| formula | space group | case | functional | remark | result |
|---|---|---|---|---|---|
| Cd4TeSe3 | R3m | at 300 K | r²SCAN+rVV10 | - | median mean free path of heat carriers 72 nm; κ-weighted median phonon speed 1.6 km/s; median phonon scattering time for heat-carrying modes 36 ps |
| ZnTa2O6 | P321 | - | r2SCAN | signs depend on the cell's orientation | e11 coefficient 0.17 C m⁻²; e14 coefficient 0.67 C m⁻² |
| Mo3Se4S2 | P3m1 | - | HSE06 + SOC | - | intrinsic Seebeck coefficient along the a axis at 600 K -261 uV/K; intrinsic Seebeck coefficient along the a axis at 900 K -173 uV/K; Seebeck coefficient S_c of the undoped material at 600 K 862 uV/K; Seebeck coefficient S_c of the undoped material at 900 K 695 uV/K |
| La2Mo2O9 | P1, #1 | holes | HSE06 + SOC | The holes are so heavy that they may hop rather than move in bands, which the calculation assumes | absolute Seebeck coefficient S(T = 300 K) at doping level N = 1e+18 cm⁻³ 743 uV/K; absolute Seebeck coefficient S(T = 300 K) at doping level N = 1e+19 cm⁻³ 545 uV/K; absolute Seebeck coefficient S(T = 300 K) at doping level N = 1e+20 cm⁻³ 347 uV/K; absolute Seebeck coefficient S(T = 300 K) at doping level N = 1e+21 cm⁻³ 152 uV/K |
| Ba3NF3 | P2_1/m, #11 | - | r2SCAN | - | rms displacement of F along the a axis at 298 K 0.140 angstrom; √⟨u_b²⟩ of F at 298 K 0.124 angstrom; u_rms of F along c at 298 K 0.130 angstrom |
| Sr2FeOsO6 | Fm-3m, #225 | - | r²SCAN+U | - | net spin moment 0.0 μB per atom |
| Ag2Mg2TeO6 | C2/m, #12 | at 300 K | r2SCAN | - | phonon frequency below which 50% of the heat is carried for a grain size of 100 nm 103 cm-1; phonon frequency below which 90% of the heat is carried for a grain size of 100 nm 233 cm-1 |
| BaBi2O6 | P-31m, #162 | at 300 K | r2SCAN | - | median mean free path of heat carriers 22 nm; κ-weighted median phonon speed 1.9 km/s; median phonon scattering time for heat-carrying modes 13 ps |
| AgInTe2 | Pna2_1, #33 | - | HSE06 + SOC | - | electrical conductivity per relaxation time σ/τ of the undoped material at 600 K 0.00071 ×10¹⁸ per Ω m s; electrical conductivity per relaxation time σ/τ of the undoped material at 900 K 0.020 ×10¹⁸ per Ω m s |
| WMo2Te6 | P3m1 | - | r²SCAN+rVV10 | - | formation energy from the elements -0.2 eV/atom |
| BaPr2NiO5 | Immm, #71 | - | r²SCAN+U | - | pressure coefficient of the highest-frequency mode 9.2 cm-1/GPa; Grüneisen parameter γ_i of the highest-wavenumber mode 1.74; lowest mode Grüneisen constant from 50 cm-1 upwards 0.8; modulus of volume elasticity 127 GPa |
| CsTcO4 | Pnma, #62 | negative charge carriers (e⁻) | r²SCAN + SOC | The electrons are so heavy that they may hop rather than move in bands, which the calculation assumes | absolute Seebeck coefficient S(T = 900 K) at doping level N = 1e+18 cm⁻³ -846 uV/K; absolute Seebeck coefficient S(T = 900 K) at doping level N = 1e+19 cm⁻³ -647 uV/K; absolute Seebeck coefficient S(T = 900 K) at doping level N = 1e+20 cm⁻³ -449 uV/K; absolute Seebeck coefficient S(T = 900 K) at doping level N = 1e+21 cm⁻³ -251 uV/K |
| cubic PbTiO3 | - | holes | r²SCAN + SOC | - | absolute Seebeck coefficient S(T = 300 K) at doping level N = 1e+18 cm⁻³ 503 uV/K; absolute Seebeck coefficient S(T = 300 K) at doping level N = 1e+19 cm⁻³ 307 uV/K; absolute Seebeck coefficient S(T = 300 K) at doping level N = 1e+20 cm⁻³ 131 uV/K; absolute Seebeck coefficient S(T = 300 K) at doping level N = 1e+21 cm⁻³ 36 uV/K |
| Yb2O2S | P-3m1, #164 | - | r2SCAN | - | u_rms of Yb along c at 298 K 0.068 angstrom; root-mean-square displacement of ytterbium perpendicular to the c axis at 298 K 0.063 angstrom; u_rms of O along c at 298 K 0.074 angstrom; root-mean-square displacement of oxygen perpendicular to the c axis at 298 K 0.074 angstrom; u_rms of S along c at 298 K 0.071 angstrom; root-mean-square displacement of sulfur perpendicular to the c axis at 298 K 0.075 angstrom |
| LaPtGa6 | P4/mmm | - | PBEsol + SOC | - | temperature coefficient of resistivity at 300 K 0.35 % per K; ρ(77 K) 4.8 micro-ohm cm; ρ_wire (8 nm, 300 K, best of three axes) 38 micro-ohm cm; current-weighted average electron MFP ⟨ℓ⟩ at 300 K 7.8 nm; Drude lifetime τ_D at T = 300 K 10 fs; κ_el at 300 K from the Wiedemann–Franz relation 29 W m⁻¹ K⁻¹ |
| MgZrPt2Sb2 | I-42d, #122 | holes | r²SCAN + SOC | The undoped crystal's own electrons and holes change the coefficient by 10 μV/K or more up to 10¹⁹ per cm³ at 600 K and up to 10¹⁹ at 900 K, and the second set's often at heavier doping and lower temperature too. Those values hang on the gap, and on giving electrons and holes the same relaxation time. HSE06 gives these bands a gap of 0.46 eV | absolute Seebeck coefficient S(T = 300 K) at doping level N = 1e+18 cm⁻³ 319 uV/K; absolute Seebeck coefficient S(T = 300 K) at doping level N = 1e+19 cm⁻³ 162 uV/K; absolute Seebeck coefficient S(T = 300 K) at doping level N = 1e+20 cm⁻³ 83 uV/K; absolute Seebeck coefficient S(T = 300 K) at doping level N = 1e+21 cm⁻³ 29 uV/K |